First-principles data

## Si-Si bond of SiF-Si at a corner of an H-terminated ten-atom silicon cluster (a (111) surface model), oxidized by H₂O₂ in the presence of HCl in water, 3 further explicit waters, etchant at 1 mol/L, its parts already together, multistep oxidation
ωB97M-V/C-PCM//B3LYP-D4 results
remark: this method missed its lab check
Gibbs energy barrier at 25 °C (largest rise from the reactants or any minimum reached first): 112.0 kJ/mol
log10 of the Eyring rate per bond in s⁻¹ (25 °C, 1 mol/L of preassociated etchant): -6.8